## Rh2Sn/6H-SiC(000-1) Schottky contact
r²SCAN with HSE06 band edges results
remark: this method failed its lab check
electron injection barrier: 0.77 eV
hole injection barrier: 2.14 eV